Calculated properties

At the HSE06 level, substitutional Tc on the Hf site in monoclinic hafnium oxide (P2_1/c, #14) (charge -2, spin 1/2, about C1 symmetry, nucleus: Hf with 7 O at 2.03 to 2.27 Å, 3.13 Å from the atom with the most spin) (remark: hardly checked against measurements for such a metal; the isotropic part lacks core polarization) shows an isotropic ¹⁷⁷Hf hyperfine coupling a of 10.6 MHz and an axial ¹⁷⁷Hf hyperfine coupling b (A∥ = a + 2b) of -0.18 MHz.